amorphous SiO2 with a surface OH density of 4.1 nm⁻², band of the O-H stretch of weakly hydrogen-bonded OH bonded to Si (one mode per cell) at the reacting site after the step O-H* + (O)2Hf(C5H5)(NMe2)* → (O)3Hf(C5H5)* + HNMe2 (earlier: HfCp(NMe2)3 binds at O-H and loses NMe2 as HNMe2, then the grafted group loses NMe2 as HNMe2 to another O-H), lateral cell size 1.5 nm² by r2SCAN+rVV10 (remark: such values missed their lab check in r2SCAN+rVV10; one small patch, and a learned potential made the glass; the product may have lower forms) -> harmonic wavenumber 3803 cm-1, harmonic wavenumber with D in place of H 2769 cm-1